First-principles data

the potassium lithium silver chloride KLi4Ag3Cl12 (Im-3) was studied in DFT-r2SCAN, where its magnetic moment on the silver atom equals 0.25 μB and its magnetic moment on the chlorine atom equals 0.09 μB.
Within r2SCAN+U, Cs3Rb3ZnCoO5 (Cm) is found to have a magnetic moment on the cobalt atom of 2.35 μB.
Rb3VOF5 (I4mm) was studied in r2SCAN+U, where its magnetic moment on the vanadium atom equals 0.74 μB and its magnetic moment on the oxygen atom equals -0.10 μB.
Li6Yb(BO3)3 (P2_1/c) was studied in DFT-r2SCAN, where its magnetic moment on the ytterbium atom equals 0.91 μB.
Within DFT-r2SCAN, SrGaTeO6 (P-31c) is found to have a magnetic moment on the oxygen atom of 0.16 μB.
the potassium uranium hafnium sulfide K2U2HfS6 (C2/m) was studied in r2SCAN+rVV10, where its magnetic moment on the uranium atom equals 2.45 μB and its magnetic moment on the hafnium atom equals 0.14 μB.
intermetallic Ti3MnPd12 (P4/mmm) was studied in DFT-r2SCAN, where its magnetic moment on the manganese atom equals 4.24 μB.
C18H14Cl4CuN4O10 (P-1) was studied in r2SCAN+rVV10, where its magnetic moment on the copper atom equals 0.72 μB.
Within DFT-r2SCAN, the titanium cobalt silicide Ti2Co3Si (P6_3/mmc) is found to have a magnetic moment on the titanium atom of -0.04 μB and a magnetic moment on the cobalt atom of 0.08 μB.
intermetallic Ba8In3Ga2 (Cmmm) was studied in DFT-r2SCAN, where its magnetic moment on the gallium atom equals 0.30 μB.
Within DFT-r2SCAN, intermetallic Sc8RuSn2 (Immm) is found to have a magnetic moment on the ruthenium atom of -0.14 μB and a magnetic moment on the tin atom of -0.08 μB.
CoNi4Rh2Ir (P2/m) was studied in DFT-r2SCAN, where its magnetic moment on the cobalt atom equals 1.99 μB and its magnetic moment on the iridium atom equals 0.63 μB.
Within r2SCAN+rVV10, C18H12N2NiS2 (P21/c) is found to have a magnetic moment on the nitrogen atom of 0.03 μB, a magnetic moment on the nickel atom of 1.43 μB and a magnetic moment on the sulfur atom of 0.07 μB.
CsZn2PuBr8 (R-3) was studied in r2SCAN+rVV10, where its magnetic moment on the plutonium atom equals 4.81 μB.
Within r2SCAN+rVV10, the barium manganese phosphide Ba4MnP4 (P4_2/nmc) is found to have a magnetic moment on the manganese atom of 3.13 μB and a magnetic moment on the phosphorus atom of -0.10 μB.
Nb4CoRu5 (C2/m) was studied in DFT-r2SCAN, where its magnetic moment on the cobalt atom equals 1.70 μB.
the francium tantalum bromide Fr2TaBr6 (Fm-3m) was studied in r2SCAN+rVV10, where its magnetic moment on the tantalum atom equals 0.62 μB.
Within r2SCAN+rVV10, the cesium sodium ytterbium iodide Cs2NaYbI6 (Fm-3m) is found to have a magnetic moment on the ytterbium atom of 0.67 μB and a magnetic moment on the iodine atom of 0.03 μB.
Within DFT-r2SCAN, KGd(SO4)2 (P-1) is found to have a magnetic moment on the gadolinium atom of 6.88 μB.
Ni3IrGa (P21/c) was studied in DFT-r2SCAN, where its magnetic moment on the iridium atom equals 0.44 μB.
Within DFT-r2SCAN, intermetallic NbNi14Sn (P4/mmm) is found to have a magnetic moment on the niobium atom of -0.12 μB.
Within r2SCAN+rVV10, the yttrium iridium telluride Y6IrTe5 (C2/m) is found to have a magnetic moment on the iridium atom of -0.04 μB.
Ni14AlSi (P4/mmm) was studied in DFT-r2SCAN, where its magnetic moment on the aluminum atom equals -0.04 μB.
C14H9CuNO5 (P21) was studied in r2SCAN+rVV10, where its magnetic moment on the copper atom equals 0.69 μB.